Task: estimate the r2SCAN result for BaRhIn$_{3}$Sn [Pmma] (remark: metallic, and in good metals electrons carry most of the heat).
Answer: bulk over shear modulus 1.95, longitudinal sound speed 3.28 km/s, transverse sound speed 1.81 km/s, mean sound speed 2.02 km/s, Debye temperature 202 K and minimum lattice thermal conductivity 0.44 W/(m K)

Q: What does r2SCAN+rVV10 give for Cs2NpBr6 [Fm-3m]?
A: The volume is 36.7 Å³ per atom.

Task: estimate the r2SCAN shifted to the HSE06 gap result for K(HF)$_{2}$(AsF$_{6}$) [C2/m].
Answer: refractive index at long wavelengths 1.35, electronic permittivity 1.82, refractive index at 589 nm 1.35, birefringence at long wavelengths 0.034, birefringence at 589 nm 0.035 and Abbe number 110

Task: estimate the r2SCAN+rVV10 result for Ca$_{5}$Bi$_{3}$H [P6$_{3}$/mcm].
Answer: hole mass (in the ab plane) 0.18 m_e and hole mass (along c) 0.10 m_e